Calculated properties

formula & symmetry & system & theory & remark & result & observed \\
\hline
Lu2TiNbO7 & Cm & - & SCAN & - & largest local spin magnetic moment μ$_{spin}$ 0.462 Bohr magnetons & - \\
In5GaN3Sb3 & Pmm2 & - & PBEsol & - & average DOS within approximately ±0.4 eV of the Fermi level 0.358 states/eV per atom & - \\
CrRhPd6 & P4/mmm & - & PBEsol+SOC & doubtful & net magnetic moment μ 0.00 μB/atom & - \\
rhombohedral Ba$_{2}$PBr & R$\bar{3}$m, rhombohedral & - & r²SCAN & - & electron band mass 0.48 m_0 & - \\
tetragonal Ni$_{2}$PdPtFe$_{2}$ & P4/mmm, tetragonal & - & r²SCAN+SOC & - & net magnetic moment μ 1.37 μB/atom & - \\
rhombohedral potassium niobate & - & - & mBEEF & - & computed band-gap energy 3.32 eV & - \\
tetragonal cesium tetrafluoroaurate & P4/mmm, tetragonal & - & HSE03 & - & computed band-gap energy 0.00 eV & - \\
orthorhombic Mo$_{5}$TaTi & Fmm2, orthorhombic & - & BEEF-vdW & - & mean atomic volume 16.2 Å³ per atom & - \\
tetragonal carbon dioxide & P4$_{2}$/mnm, tetragonal & - & HSE06+D3 & - & unit-cell edge length c 4.817 Å; density ρ 1.613 g/cc; ⟨d$_{NN}$⟩ 1.162 Å; distance from carbon to the closest atom in its first coordination shell 1.162 Å; maximum distance from C to its first-shell neighbors 1.162 Å & CO2 (cubic, Pa-3): density 1.56 g/cm³ (194 K) \\
trigonal PdCoIr$_{2}$Si$_{2}$ & P3m1, trigonal & -2% (0001) biaxial strain & r²SCAN & - & a-axis length 3.958 Å; unit-cell edge length c 11.52 Å; density ρ 12.88 g/cc; ⟨d$_{NN}$⟩ 2.409 Å; distance from cobalt to the closest atom in its first coordination shell 2.304 Å; maximum distance from Co to its first-shell neighbors 2.898 Å & - \\
C10H10AuN2Se8 & P-1, no. 2 & - & rVV10 & - & computed band-gap energy 0.00 eV & - \\
trigonal MoLaSbO$_{6}$ & P312, trigonal & - & PBEsol & - & C33 131.6 GPa; C44 53.55 GPa; ν$_{VRH}$ 0.335; longitudinal sound speed in the polycrystalline material 5.541 km/s; speed of sound (shear waves, polycrystal) 2.760 km/s; Debye temperature derived from elastic moduli 379.6 K & - \\